First-principles data

planar-constrained hexagonal h-GaN with 50% of the cations replaced by Sc, in-plane lattice fixed to that of wurtzite (0001) at +3% biaxial strain, one Ga<sub>24</sub>Sc<sub>24</sub>N<sub>48</sub> special quasirandom structure by DFT (PBEsol) (remark: not checked against measurements) -> unit-cell dimension a 3.482 Å, lattice parameter c 4.537 Å